Calculated properties

[r2SCAN on r2SCAN+rVV10 geometries] free-standing ZrO2 slab (parent phase: polar orthorhombic Pca21, orientation: (010), cation layers: 6), polarization axis c, -1.5% applied biaxial strain, adsorbate-free (remark: not checked against measurements; it may have no barrier to the lower form; only metastable): surface energy γ (mean of both faces, relative to the equally strained crystal) = 1.93 J/m², excess energy over the strain-free bulk monoclinic polymorph (P21/c) = 597.0 meV per cation, unsigned vacuum potential jump ΔV_vac between opposite faces = 0.00 eV